Computed values

formula & symmetry & system & functional & strain energy [meV atom⁻¹] & avg. in-plane stress (+ = tension) [GPa] \\
\hline
tetragonal Li$_{4}$BaN$_{2}$ & No. 141 & (110)-plane biaxial strain: +1% & PET-OMat-S (machine-learned potential) & 0.756 & 0.804 \\